DFT results

With r2SCAN+rVV10, we obtain for a freestanding anatase (I41/amd) TiO2 (100) slab with 6 cation layers (nothing adsorbed on either face) (remark: not checked against measurements; these methods wrongly put other TiO2 phases below rutile) an energy relative to bulk rutile (P42/mnm) of 349.7 meV per cation and an energy of the parent bulk crystal relative to bulk rutile (P42/mnm) of -4.3 meV per cation.